Within DFT (r2SCAN), Ga₄Si₃P₄N₁₂ [P4̄3n] is found to have a density of 3.92 g/cm³, an energy above competing phases of -38 meV/atom and a cohesive energy of 5.05 eV/atom. Within r²SCAN+U, Tl2Ni2O7 [C2] is found to have a density of 6.44 g/cm³ and an energy above competing phases of 177 meV/atom. BiNiO₃ [P2₁2₁2₁] was studied in r²SCAN+U, where its density equals 8.50 g/cm³. Within r²SCAN+rVV10, C₁₁H₁₀BN₂F₃ [P1] is found to have a density of 1.48 g/cm³, an energy above competing phases of 474 meV/atom and a cohesive energy of 4.89 eV/atom.